DFT results

NaCuHgSnSe₄ (I4̄, No. 82), (110) in-plane biaxial strain of +2.4%
functional: PBEsol
E_strained − E_unstrained: 7.120 meV per atom
avg. in-plane stress (+ = tension): 1.767 GPa

AgBi3S6 (P-1), +0.8% uniaxial strain along [010]
functional: PBEsol
E_strained − E_unstrained: 0.317 meV per atom
applied uniaxial stress (σ > 0 for tension): 0.535 GPa

Al₃B₂As₅ (Imm2, No. 44), (100) in-plane biaxial strain of -3%
functional: PBEsol
E_strained − E_unstrained: 23.75 meV per atom
avg. in-plane stress (+ = tension): -6.910 GPa

CN (Pnnm, No. 58), (010) in-plane biaxial strain of +1.6%
functional: r2SCAN
E_strained − E_unstrained: 9.571 meV per atom
avg. in-plane stress (+ = tension): 15.65 GPa

cuprite (Cu₂O), [110], [001] shear strain component = +3%
functional: r2SCAN+D3(BJ)-ATM
E_strained − E_unstrained: 0.195 meV per atom
shear stress: 0.167 GPa

Y₂BiO₂ (I4/mmm, No. 139), (100) in-plane biaxial strain of +1.2%
functional: SevenNet-l3i5 (machine-learned potential)
E_strained − E_unstrained: 1.666 meV per atom
avg. in-plane stress (+ = tension): 1.075 GPa

HgO (P3221), +2.4% uniaxial strain along [0001], other dimensions held
functional: HSE06+D3
E_strained − E_unstrained: 1.468 meV per atom
applied uniaxial stress (σ > 0 for tension): 1.440 GPa

CdCN₂ (R3̄m, No. 166), (112̄0) in-plane biaxial strain of +1.5%
functional: r2SCAN
E_strained − E_unstrained: 3.413 meV per atom
avg. in-plane stress (+ = tension): 2.865 GPa

HgZn₃S₂Se₂ (Pm, No. 6), [100] axis strained uniaxially by +1%
functional: PBEsol
E_strained − E_unstrained: 0.692 meV per atom
applied uniaxial stress (σ > 0 for tension): 1.003 GPa

Zn₂Ga₃AlO₈ (R3̄m, No. 166), (0001) in-plane biaxial strain of +1.5%
functional: PBEsol
E_strained − E_unstrained: 5.425 meV per atom
avg. in-plane stress (+ = tension): 5.599 GPa

zinc-blende HgSe (F4̄3m, No. 216), +2% equibiaxial strain in (110), other strain components zero
functional: PBEsol
E_strained − E_unstrained: 7.888 meV per atom
avg. in-plane stress (+ = tension): 2.105 GPa

Ba₂Ag₂S₂Se (C2/m, No. 12), (001) in-plane biaxial strain of +3%
functional: SevenNet-l3i5 (machine-learned potential)
E_strained − E_unstrained: 11.57 meV per atom
avg. in-plane stress (+ = tension): 2.078 GPa

CdZnSSe (P3m1), -2.4% biaxial strain in the (0001) plane
functional: Stillinger-Weber (force field)
E_strained − E_unstrained: 11.64 meV per atom
avg. in-plane stress (+ = tension): -3.289 GPa

ordered In₀.₂₅Ga₀.₇₅N (R3m, No. 160), [11̄00], [112̄0] shear strain component = +1.5%
functional: SevenNet-0 (machine-learned potential)
E_strained − E_unstrained: 0.723 meV per atom
shear stress: 1.208 GPa

Ge3Si (P3m1), -2% biaxial strain in the (0001) plane
functional: PET-OMat-S (machine-learned potential)
E_strained − E_unstrained: 9.798 meV per atom
avg. in-plane stress (+ = tension): -3.544 GPa

hexagonal CrSi₂, -3% equibiaxial strain in (0001), other strain components zero
functional: PBEsol
E_strained − E_unstrained: 36.98 meV per atom
avg. in-plane stress (+ = tension): -18.34 GPa

Ag₂CdZrS₄ (I4̄2m, No. 121), -1.5% equibiaxial strain in (100), other strain components zero
functional: mBEEF
E_strained − E_unstrained: 4.377 meV per atom
avg. in-plane stress (+ = tension): -1.669 GPa

SiP (C2/m, No. 12), [010] axis strained uniaxially by +3%
functional: rVV10
E_strained − E_unstrained: 7.928 meV per atom
applied uniaxial stress (σ > 0 for tension): 3.953 GPa

ordered InAs₀.₄Sb₀.₆ (R3m, No. 160), (112̄0) in-plane biaxial strain of -0.75%
functional: r2SCAN+D4
E_strained − E_unstrained: 1.011 meV per atom
avg. in-plane stress (+ = tension): -0.700 GPa

MgCd₂S₂Se (I4̄m2, No. 119), (001) in-plane biaxial strain of +0.8%
functional: r2SCAN
E_strained − E_unstrained: 0.405 meV per atom
avg. in-plane stress (+ = tension): 0.361 GPa

In₄BiSb₃ (P4̄3m, No. 215), [001] axis strained uniaxially by +0.8%
functional: vdW-DF2
E_strained − E_unstrained: 0.140 meV per atom
applied uniaxial stress (σ > 0 for tension): 0.165 GPa

Mg5ZnTe6 (P-31m), -2% uniaxial strain along [0001]
functional: PBEsol
E_strained − E_unstrained: 2.601 meV per atom
applied uniaxial stress (σ > 0 for tension): -1.638 GPa

In₂ZrF₆ (C2/m, No. 12), [100] axis strained uniaxially by +2%
functional: r2SCAN
E_strained − E_unstrained: 0.815 meV per atom
applied uniaxial stress (σ > 0 for tension): 0.679 GPa

Ruddlesden-Popper Ba₂ZrO₄ (I4/mmm, No. 139), (001) in-plane biaxial strain of -3%
functional: rigid-ion Morse (force field)
E_strained − E_unstrained: 32.19 meV per atom
avg. in-plane stress (+ = tension): -10.94 GPa